DFT results

Calculations on Si-terminated CsCl-type RuSi(100) with a flat, clean surface (primitive surface cell) with r2SCAN (remark: not checked against measurements) yield a share of reflected electrons that change band of 0.06. With B2GP-PLYP-D3(BJ)//ωB97X-D3(BJ), we obtain for the gas-phase dissociative electron attachment e⁻ + n-C4F9 → C2F5⁻ + C2F4 (parent molecule: nonafluorobutyl radical) (remark: not checked against measurements) a minimum energy thermochemically required for the reaction at 0 K of -0.27 eV. With transition-state theory on ωB97M-V//r²SCAN+rVV10, we obtain for the reaction [C2H3O2]* + MoO2Cl2 → Cl* + [C2H3O2]MoO2Cl* at a full inhibitor layer of acetic acid (bound by AcOH + OH* → C2H3O2* + H2O; 4.5 per nm²), less one molecule per cell, on hydroxylated m-ZrO$_{2}$($\bar{1}$11) with 4.5 × 10¹⁴ bridging OH/cm² (lateral cell area 1.33 nm², under 10 Pa of gas) (remark: not checked against measurements; from a constrained structure, not a true saddle; the constraint may raise the top; with estimated vibrations) a log k (base 10, k in s⁻¹) for the surface reaction from the adsorbed state at 400 °C of -1.8. Calculations on P21/c ZrO$_{2}$ with 12.5% of the cations replaced by Ti (ε$_{xx}$ = ε$_{yy}$ = +2% referred to the polar phase's (001) plane, this phase's own lowest-energy orientation, one SQS realization, Zr$_{28}$Ti$_{4}$O$_{64}$) with r²SCAN+rVV10 yield a Bader charge of Ti (average) of 2.35 e, a Bader charge of Zr (average) of 2.68 e and a Bader charge of O (average) of -1.32 e. Calculations on a vacant Ca site on the Ca-terminated (111) facet of Al$_{2}$Ca in the C15 structure (most stable of the surface-atom displacements tried in the original surface cell) with PBEsol (remark: the same calculation in r2SCAN missed its lab check on pure metals' adatoms; this form of the face wouldn't be stable in equilibrium) yield a saddle-point energy for migration relative to the initial site of 0.52 eV and an effective diffusion barrier, formation energy plus migration barrier, stoichiometric crystal at 300 °C of 0.81 eV. With harmonic transition-state theory on r²SCAN+rVV10//rev-vdW-DF2, we obtain for the reaction C2H5* → C2H4* + H* on Rh(211) (remark: the same calculation in rev-vdW-DF2 missed its lab check on barriers; the slab's lower magnetic state isn't used) a log10 of the rate constant of the forward reaction in s⁻¹ at 200 °C of 12.3, a log10 of the rate constant of the forward reaction in s⁻¹ at 300 °C of 12.4, a log10 of the rate constant of the forward reaction in s⁻¹ at 400 °C of 12.5 and a lg(k$_{rev}$/s⁻¹) at 300 °C, site-normalised, unit coverages of 7.5. Calculations on an In atom (bonded to 6 O at 2.07 to 2.33 Å) in amorphous In-Ga-Zn oxide (In:Ga:Zn = 10:1:1) (defect-free, quenched sample 2) with LAK on r²SCAN geometries (remark: such values missed their lab check, which had only other elements; a learned potential made the glass) yield a ¹¹⁵In NMR quadrupolar coupling parameter C_Q of 204 MHz. Calculations on NH$_{2}$⁻ formation from gaseous BH$_{2}$(NH$_{2}$) by electron-induced ion-pair dissociation, leaving BH$_{2}$⁺ with PBE0-D3(BJ)//ωB97X-D3(BJ) (remark: not checked against measurements) yield a minimum energy thermochemically required for the reaction at 0 K of 13.84 eV. With r2SCAN, we obtain for an O atom (bonded to 3 Ga; 2.72 Å from the defect) at an O vacancy holding two H (charge 0; as two H on metals; the missing O was bonded to 1 In and 2 Ga; nearest metals Ga at 1.9 Å, Ga at 2.0 Å, In at 2.2 Å, In at 3.2 Å and Ga at 3.2 Å) in amorphous ternary oxide containing indium and gallium in a mole ratio of 1 to 1 (remark: not checked against measurements; a learned potential made the glass; with the core hole its sign may differ) an initial-state contribution to the O 1s binding energy shift from the average over O atoms in the defect-free film of 0.24 eV and an initial-state contribution to the O 1s binding energy shift, referenced to the same atom with no defect present of -0.12 eV. With r²SCAN+rVV10, we obtain for a free-standing (101) film of 4 cation layers cut from anatase (I41/amd) TiO2 (2×1 cell, with 2 H2O taken up on each face per 39 Å² cell) (remark: not checked against measurements) a cation sublattice layer spacing L1–L2 (L1 at the surface, both faces averaged) of 3.528 Å and a cation sublattice layer spacing L2–L3 (L1 at the surface, both faces averaged) of 3.500 Å. Calculations on ZrO$_{2}$:Ga (Pca2₁, 6.25% cation-site substitution, 1.56% of O sites vacant for charge balance) ((111) layer strained biaxially by -1%, random alloy modelled by a single Zr$_{30}$Ga$_{2}$O$_{63}$ SQS, no domain walls, long axis as 1 and polarization direction as 3, fluorite taken as the nonpolar reference) with r²SCAN+rVV10 (remark: not checked against measurements; the polar phase is strongly distorted) yield an elastic stiffness constant C$_{11}$ of 336 GPa, an elastic stiffness constant C$_{22}$ of 394 GPa, an elastic stiffness constant C$_{33}$ of 399 GPa, an elastic stiffness constant C$_{23}$ of 135 GPa, an elastic stiffness constant C$_{13}$ of 119 GPa and an elastic stiffness constant C$_{12}$ of 139 GPa. Calculations on a two-atom system of uncharged Ne and S in free space (zero of energy at infinitely separated atoms, lowest electronic state obtained) with scalar-relativistic LDA (remark: not checked against measurements) yield an interaction energy at a separation of 2.4 Å of 0.091 eV, an interaction energy at a separation of 2.6 Å of -0.001 eV and an interaction energy at a separation of 2.8 Å of -0.031 eV. Calculations on a Cu interstitial in alpha-alumina [R$\bar{3}$c] (charge 0, spin 1/2, about C1 symmetry, nucleus: Al with 5 O at 1.79 to 2.21 Å and 1 Cu at 2.12 Å, with the most spin) with HSE06 (remark: this charge is never the stable one) yield an e²qQ/h of ²⁷Al of -19.2 MHz, an electric field gradient asymmetry parameter of 0.09, a spin-up minus spin-down electron count in the atom's Voronoi cell of 0.255 electrons, a site-projected net spin of s character (PAW sphere) of 0.121 electrons, a spin-up minus spin-down p occupation in the atom's PAW sphere of 0.073 electrons and an integrated d spin density inside the atomic PAW sphere of 0.008 electrons. With PBEsol, we obtain for a substitutional Hf impurity at the Ti site in C54 titanium disilicide (remark: not checked against measurements) a ΔE^f (hydrostatic, ΔV/V$_{0}$ = -1.5%) of 90 meV, a ΔE^f (hydrostatic, ΔV/V$_{0}$ = +1.5%) of -86 meV, a change in defect formation energy at -2% biaxial strain in the (001) plane of 206 meV, a change in defect formation energy at +2% biaxial strain in the (001) plane of -173 meV, a ΔE^f (σ ∥ [100], ε = -1%) of 47 meV and a ΔE^f (σ ∥ [100], ε = +1%) of -44 meV. With binary-encounter-Bethe (BEB) theory on Hartree-Fock orbitals with an ωB97M-V threshold, we obtain for gaseous SiBr(OMe)2 (name: bromodimethoxosilicon) (remark: not checked against measurements) a 50 eV total electron ionisation (EI) cross-section of 13.8 Å², a 70 eV total electron ionisation (EI) cross-section of 14.7 Å², a 100 eV total electron ionisation (EI) cross-section of 14.4 Å², a 200 eV total electron ionisation (EI) cross-section of 11.5 Å², a 500 eV total electron ionisation (EI) cross-section of 6.80 Å² and a 1000 eV total electron ionisation (EI) cross-section of 4.13 Å². With r²SCAN+rVV10, we obtain for rs-GaN with 8.33 cation% Zn and 8.33 cation% Si (σ = 0, single SQS configuration, Ga$_{40}$Zn$_{4}$Si$_{4}$N$_{48}$) a N effective coordination number of 5.8 and an average first-shell bond length of N of 2.085 Å.